- chalcopyrite lithium aluminum ditelluride, cobalt on the aluminum site (Co_Al), 1 in 10: r²SCAN+rVV10 substitution energy 2.45 eV
- tetragonal Nb1 Sb1 Si1(101) surface (P4/nmm), 13.3 Å film: r²SCAN+SOC (remark: doubtful: it includes the strain energy of another functional's geometry) surface energy 1.65 J/m²
- HfIrIn (P-62m): r²SCAN+SOC density of states within about 0.2 eV of the Fermi level 0.283 states/eV per atom
- MoSn4S10 (C2/m), sheet, 1 layer: r²SCAN density of states within about 0.2 eV of the Fermi level 0.160 states/eV per atom, spin polarisation near the Fermi level 99.83 %, largest spin moment on one atom 1.458 μB
- orthorhombic Ag2 Ga1 In1 Mg4 S8 (Amm2): r²SCAN formation energy -1.13 eV per atom
- CaCoMnGe2 (I-4m2), (100) surface, 7.9 Å film: r²SCAN density of states within about 0.2 eV of the Fermi level 0.544 states/eV per atom, spin polarisation near the Fermi level -9.96 %, largest spin moment on one atom 3.635 μB
- monoclinic C2 Hf2 N5 Ti5 (C2/m), neutral antisite hafnium on the titanium sublattice (Hf_Ti) (site 1 of 3), 42-atom cell, from the pure elements: SevenNet-0 (machine-learned potential) formation energy -0.12 eV
- orthorhombic Cd1 O6 Pt1 Rh2 (Cmmm), fluorine on the oxygen site (F_O) (2-fold site), 1 in 24: HSE06 substitution energy -2.01 eV